First-principles data

Within r2SCAN+rVV10, 1,3-dimethylimidazol-2-ylidene adsorbed on amorphous Si2N2O with 1.7 NH2, 3.4 OH and 3.4 NH per nm² (coverage 0.85 per nm², intact) (remark: one small patch, and a learned potential made the glass; the surface is metastable, as it has a lower form) is found to have a deformation energy of the surface of 0.36 eV, a deformation energy of the adsorbate of 0.02 eV, an interaction energy of the deformed adsorbate and surface of -1.45 eV and a nonlocal dispersion term of the adsorption energy of -0.33 eV.
aq. H2O2 oxidation of InCl2(H2O)-NH2 (In-N bond, InN cluster model) (with 3 extra water molecules treated explicitly, 1 mol L⁻¹ etchant, oxidation via a multistep mechanism) was studied in ωB97M-V/C-PCM//B3LYP-D4 (remark: this method missed its lab check; no saddle was found, so a constrained structure stands in for it; includes the metal's uptake of water; the metal may hold too few waters), where its Gibbs energy of the first transition state relative to the separated reactants (In-O forms, 25 °C) equals 54.0 kJ/mol.
A self-supporting film (orientation (110), thickness 1.82 nm) of nickel monoaluminide (NiAl) in Pm-3m, No. 221 (9-atomic-layer slab, ordered N adsorption on the top side at a coverage of 8.6 × 10¹⁴ atoms/cm², conduction along [1-10] at 300 K) was studied in r²SCAN (remark: not checked against measurements; the adsorbed layer is unstable against desorbing as molecules), where its ballistic conductance per width equals 13.0 G₀/nm, its ballistic conductance per cross-sectional area equals 0.555 ×10¹⁵ S/m², its ratio to the bulk's ballistic conductance per area equals 0.539, its ratio to the bulk's conductivity (at the same constant relaxation time) equals 0.344 and its ratio to the clean film's ballistic conductance (along the same crystal direction) equals 0.619.
Within transition-state theory on HSE06-D3(BJ)//r2SCAN+rVV10, the reaction O-H* + Ru(PhEt)(Et-chd) → O-Ru(PhEt)(Et-chd·H)* (Ru(PhEt)(Et-chd) = (1-ethyl-1,4-cyclohexadiene)(ethylbenzene)ruthenium) at a full inhibitor layer of (dimethylamino)trimethylsilane (bound by SiMe3(NMe2) + H* → SiC3H9* + C2H7N; 2.8 per nm²) on amorphous SiO2 with 4.1×10¹⁴ OH/cm² (surface cell area 1.45 nm², p = 10 Pa) (remark: not checked against measurements; a higher saddle may lie on the way; a spectator ligand has slipped on or left its metal; an unconfirmed saddle; crowded by its periodic images; one patch of a glass that a learned potential made; the slab has a lower form; with estimated vibrations) is found to have a Arrhenius activation energy of the reaction from the adsorbed state (250 °C) of 3.87 eV, a log10 of the rate constant of the reaction from the adsorbed state in s⁻¹ (250 °C) of -24.3 and a log10 of the forward rate per site in s⁻¹, ignoring the reverse reaction (250 °C) of -33.5.
Within B2GP-PLYP-D3(BJ)//ωB97X-D3(BJ), the gas-phase ion-pair formation e⁻ + Mg(vinyl)Cl → Mg(vinyl)⁺ + Cl⁻ + e⁻ (remark: not checked against measurements) is found to have a thermochemical threshold energy at 0 K of 7.99 eV.
Within RPBE//rev-vdW-DF2, NH3-covered Ir(211) (periodic surface cell of 1.09 square nanometres) is found to have a mean adsorption energy per adsorbate (negative if bound) (0.9 per nm²) of -0.95 eV, a mean adsorption energy per adsorbate (negative if bound) (3.7 per nm²) of -0.62 eV, a mean adsorption energy per adsorbate (negative if bound) (5.5 per nm²) of -0.43 eV and a mean adsorption energy per adsorbate (negative if bound) (7.3 per nm²) of -0.19 eV.
Within HSE06 ΔSCF on r2SCAN+rVV10 geometries, a C atom (bonded to H and 2 C; one of 5 alike) of intact adsorbed aniline on amorphous InGaZnO4 with 6.9 OH per nm² (coverage 0.86 per nm²) (remark: not checked against measurements; one small patch, and a learned potential made the glass; the surface is metastable, as it has a lower form) is found to have a core-level C 1s binding-energy shift (relative to C bonded to H and 2 C in gaseous aniline, 1.39 and 1.39 Å from its heavy neighbours) of 0.20 eV.
the gas-phase ion-pair formation e⁻ + NCO → CN⁻ + O⁺ + e⁻ (parent molecule: the neutral radical of the isocyanato ligand) was studied in PBE0-D3(BJ)//ωB97X-D3(BJ) (remark: not checked against measurements), where its thermochemical threshold energy at 0 K equals 16.12 eV.
the aq. reaction producing H2O + Si(OH)3(OSiH2OH) from H2O2 + Si(OH)3(SiH2OH) (solutes in molecular (undissociated) form, 1 M in pure water, implicit solvation only) was studied in ωB97M-V/C-PCM//B3LYP-D4 (remark: checked against only a few measurements), where its Gibbs energy of reaction at 25 °C equals -584.8 kJ/mol.
Within transition-state theory on RPBE//r2SCAN+rVV10, the etch step *PH + HF(g) → F (on 2 In) + *PH-H (HF splitting its H-F bond) on InP(100)-(2×2), ending in P dimers with one H each (in-plane supercell area: 1.39 nm2) (remark: not checked against measurements) is found to have a log10 of the rate of crossing the barrier in s⁻¹ (from the gas at 1 Torr, per free site, 25 °C) of -5.2, a log10 of the rate of crossing the barrier in s⁻¹ (from the gas at 1 Torr, per free site, 250 °C) of -1.8, a log10 of the rate of crossing the barrier in s⁻¹ (from the gas at 1 Torr, per free site, 600 °C) of 0.1 and a log10 of the rate constant of crossing the barrier in s⁻¹ (from the adsorbed state, 25 °C) of 1.7.
Within r²SCAN, the monoclinic P21/c phase of ZrO2 with 12.5% of its cations replaced by germanium atoms grouped on neighbouring sites (supercell of Zr28Ge4O64, σij = 0 for all components) (remark: not checked against measurements; the monoclinic phase is strongly distorted) is found to have an energy relative to the polar Pca21 phase of -18.6 meV per formula unit.
Within rev-vdW-DF2 on r2SCAN+rVV10 geometries, one N2 molecule in amorphous HfO2 network (min.-energy site, 1 cell, d(center–nearest atom) = 1.79 Å in pristine glass, min. contact d(N···O) = 2.26 Å) (remark: not checked against measurements; a learned potential made the glass; bonds of the glass change; for the intact gas, which may also react with the glass) is found to have a solution energy (from the free gas, negative if bound) of 2.15 eV.
the gas-phase reaction SrEt2 → SrHEt + C2H4 was studied in transition-state theory on CCSD(T)//PBE0-D3(BJ) (remark: not checked against measurements; the saddle lies below the separated products), where its log10 of the high-pressure rate constant in s⁻¹ (200 °C) equals 3.9, its log10 of the high-pressure rate constant in s⁻¹ (300 °C) equals 5.5 and its log10 of the high-pressure rate constant in s⁻¹ (400 °C) equals 6.7.
Within ωB97M-V without VV10//ωB97X-D3(BJ), gaseous Et2S2 (name: diethyl disulfide) is found to have a dipole moment of 2.02 D.
Within B2GP-PLYP-D3(BJ)//ωB97X-D3(BJ), the gas-phase dissociation TeMe(SiH3) → Te(SiH3) + CH3 (remark: not checked against measurements) is found to have a bond dissociation energy at 0 K of 2.14 eV.
Within ωB97X-D3(BJ), gaseous Si(NC4H8)⁻ (triplet, anion of: (pyrrolidino)silicon) (remark: a ground state's spin is unsure) is found to have a Si-N distance of 1.805 Å.
A vacancy of O next to a vacancy of O in monoclinic ZrO2 in P21/c (charge -1, spin 1/2, on the O site with 4 Zr at a mean 2.21 Å and the O site with 4 Zr at a mean 2.21 Å, about Ci symmetry, nucleus: Zr with 6 O at 2.05 to 2.26 Å, 3.46 Å from the atom with the most spin, mean of 2 alike) was studied in PBEsol on HSE06 geometries (remark: hardly checked against measurements for such a metal; much of the isotropic part may be the PAW potential's error; the isotropic part is numerically unsure by about 3 MHz; the orbital term is left out, and may be large; the isotropic part lacks core polarization), where its isotropic ⁹¹Zr hyperfine coupling a equals -2.04 MHz.
Within harmonic transition-state theory on rev-vdW-DF2, the elementary step Ta(CH3)* + H* → Ta* + CH4* on Al3Ta(110) with Al termination (remark: this method missed its lab check on barriers; the saddle is only one stage's, and another may be higher; DFT didn't follow the whole path) is found to have a log10 of the backward rate constant in s⁻¹ (300 °C, per site at unit coverages) of 7.2.
Within rev-vdW-DF2 on r2SCAN+rVV10 geometries, the reaction Si-H + NH3 → Si-NH2 + H2 of one molecule with one Si-H bond in non-crystalline SiCN hydrogenated to 39 at.% H (cell formula Si36N22C28H54) (at one 1.49 Å bond picked for a low product, with the attacked Si bonded to 1 H, 2 N and 1 C, and the leaving H to 1 Si) (remark: barely checked against measurements; the glass is a bond-switching model; other bonds change too; probably about 0.2 eV too low, to judge by coupled cluster on molecules) is found to have a transition-state energy (relative to the free gas and the empty glass) of 1.18 eV and an activation barrier (from the molecule's lowest state beside the bond) of 1.42 eV.
an α-In2Se3-type Ga2S3 monolayer (uniform polarization reversal at fixed lattice) was studied in PBEsol (remark: not checked against measurements), where its switching barrier equals 119.91 meV per 5-atom cell.
Within optB88-vdW//rev-vdW-DF2, Ru(CH2CHCHCH) adsorbed on O-precovered Ru(0001) with 11.8 O atoms per nm² (periodic surface cell of 1.02 square nanometres) (remark: the same calculation in rev-vdW-DF2 missed its lab check on clean surfaces; it binds differently on the clean surface) is found to have a change in adsorption energy from the clean surface (positive if weaker) of 1.24 eV.
Within HSE06 on r2SCAN geometries, a Zn atom (bonded to 4 O; 2.64 Å from the defect) at an O vacancy holding two H (charge +2; as one H on metal and a hydroxyl; the missing O was bonded to 4 Zn; nearest metals Zn at 2.0 Å, Zn at 2.3 Å, Zn at 2.3 Å, Zn at 2.3 Å and Zn at 3.5 Å) in In-Ga-Zn oxide (amorphous, 1:1:4 metal atomic ratio) (remark: such values missed their lab check; a learned potential made the glass) is found to have a quadrupole coupling C_Q of ⁶⁷Zn of 25.6 MHz.
Within harmonic transition-state theory on RPBE//rev-vdW-DF2, the reaction CH3OH* → CH3O* + H* on Si-terminated PtSi(011) (axes b < a < c) is found to have a log10 of the forward rate constant in s⁻¹ (200 °C) of 10.3, a log10 of the forward rate constant in s⁻¹ (300 °C) of 10.7, a log10 of the forward rate constant in s⁻¹ (400 °C) of 11.0, a log10 of the backward rate constant in s⁻¹ (300 °C, per site at unit coverages) of -3.7 and a log10 of the reaction probability per collision from the gas (300 °C) of -4.0.
Experiment gives Al3V (I4/mmm) a = 3.78, c = 8.33 Å (D0_22). D022 vanadium trialuminide was studied in r²SCAN, where its lattice constant a equals 3.745 Å and its lattice constant c equals 8.241 Å.
Within r2SCAN + T-matrix and Boltzmann transport, Cu on Ga's site in beta-Ga2O3 in C2/m (octahedral Ga site, neutral, 2 unpaired electrons, averaged over directions) (remark: this method missed its lab check; leaves out scattering by the defect's spin or reorientation) is found to have a threshold defect concentration (lowering the lattice thermal conductivity at 300 K by 10%) of 4.9e+20 cm⁻³.
Within r2SCAN+rVV10, tetragonal (P42/nmc) Hf0.5Zr0.5O2 doped with 6.25 at.% Sn (cation basis) (on a (001) polar-phase template at -2% epitaxial strain, in its own energetically favored orientation, one Hf15Zr15Sn2O64 quasirandom configuration) (remark: not checked against measurements; the tetragonal cell is distorted, and is tetragonal only on average) is found to have a mean optical permittivity of 4.86.
the gas-phase electron-impact dissociative ionization e + WFCl3 → WCl3⁺ + F + 2e was studied in ωB97M-V//ωB97X-D3(BJ) (remark: not checked against measurements; a ground state's spin is unsure), where its thermochemical threshold energy at 0 K equals 13.39 eV.
Pd adatom on free-standing 1H-WSe2 monolayer with a W monovacancy (at the first-order saddle point of the penetration path) was studied in r2SCAN+rVV10, where its deformation energy of the sheet equals 0.28 eV.
Within r2SCAN+rVV10, the reaction MoCp2H2 → MoH(C5H5)2* + H* (MoCp2H2 = bis(cyclopentadienyl)dihydridomolybdenum) at a full inhibitor layer of bis(dimethylamino)dimethylsilane (bound by SiMe2(NMe2)2 → SiC6H17N2* + ½ H2; 2.0 per nm²), less one molecule per cell, on clean molybdenum (110) surface (1.54 nm² periodic slab model) is found to have a reacting Mo-H distance at the transition state (shorter of two) of 1.81 Å, a reacting Mo-H distance at the transition state (longer of two) of 2.56 Å and a reacting Mo-Mo distance at the transition state of 2.76 Å.
HCl adsorbed on monolayer WSe2 (freestanding) (intact molecule, surface coverage 0.66 nm^-2) was studied in ωB97M-V//r2SCAN+rVV10 (remark: not checked against measurements), where its adsorption energy (negative if bound) equals -0.16 eV.
Na on Zn's site next to interstitial H in zinc-blende ZnS in F-43m (charge 0, C3v symmetry) was studied in r²SCAN, where its bond length H-S (at the defect, 64-site cell, one k-point) equals 1.351 Å, its mean distance from Na to 3 S neighbours (for the defect's Na, 64-site cell, one k-point) equals 2.528 Å and its net spin moment equals 0 μB.
Within r2SCAN ΔSCF on HSE06 geometries, a Ga atom (bonded to 5 O at 1.87 to 2.03 Å; 5.6 Å into the amorphous InGaZnO4 from the interface) in a stack of amorphous Al2O3 on amorphous InGaZnO4 (remark: atoms' shifts narrowly missed their lab check; one small model of the interface) is found to have a core-level Ga 2p binding-energy shift (relative to the mean line inside the amorphous InGaZnO4) of -0.07 eV.